DFT results

We ran r2SCAN on Ir₂Pa₂Y₃ (space group #5) and found that its largest atomic moment is 0.57 μB, its magnetisation is 0.13 T and its size of the spin polarisation at Fermi level is 20 %.
When Br₂Sr (space group #62) is calculated with HSE06, the calculated least direct gap is 5.69 eV.
We ran r2SCAN+rVV10 on Ga₃HSe₃Si₂ (space group #164) and found that its magnetic moment is 0.00 μB/atom.
When Sr2RhGe (space group P4/nmm) is calculated with r2SCAN, the volume is 32.6 Å³/atom.
When InLi₂Mg (space group #225) is calculated with PBEsol, quasi-harmonic to first order, the mean linear thermal expansion at 300 K by PBEsol is 34.3 10⁻⁶/K, the mean Grüneisen parameter at 300 K by PBEsol is 1.56 and the thermal pressure coefficient at 300 K by PBEsol is 3.16 MPa/K.
We ran HSE06 on Rb2ThBr6 (space group P21/c) and found that its calculated band gap is 5.54 eV.
We ran HSE06 on CrN₂Nb (space group #194) and found that its calculated least direct gap is 0.06 eV.
When GeLiNiRu (space group #131) is calculated with r2SCAN, the root-mean-square Fermi velocity is 5.83 10⁵ m/s and the ratio of the highest to the lowest plasma frequency is 1.40.
We ran PBEsol on Fe₂LaP₂ (space group #139) and found that its formation energy is -1.08 eV/atom.
When Cd₂PbZr (space group #123) is calculated with PBEsol with the coupling to phonons, the Sommerfeld coefficient γ is 6.07 mJ/(mol K²).
When Ir₂LaNSi₂ (space group #139) is calculated with r2SCAN, the volume is 16.0 Å³/atom.
We ran r2SCAN on CrB-type GaLu and found that its density is 9.24 g/cm³, its energy above competing phases is -55 meV/atom, its cohesive energy is 4.27 eV/atom and its states at Fermi level is 0.54 per eV per atom.